Simulation summary

At the r2SCAN+rVV10 level, the band of the C-C stretch of CH bonded to two C (mixed with the bend of CH bonded to two C; the 3rd highest in wavenumber of 4 such; one mode per cell) at the reacting site after the step O-H* + SiPh(OMe)3 → O-SiPh(OMe)2* + MeOH on α-cristobalite SiO2(101) with 4.9 single silanols per nm² (1.6 nm² cell) (remark: the product may have lower forms) shows a mean length of the stretching bonds of 1.399 Å, a Cartesian force constant between the bond's two atoms (along the bond) of 30.8 eV/Å² and a share of the named motion in the band of 54 %.